Computed values

Q: What does r2SCAN+rVV10 give for SiF4 on Si(111) terminated by one Cl atom per surface Si atom (molecularly adsorbed at 0.87 per nm²)?
A: The minimum non-bonding separation of adsorbate F from surface Cl is 3.32 Å and the largest change in d(Si–F) from the free to the adsorbed molecule is 0.001 Å.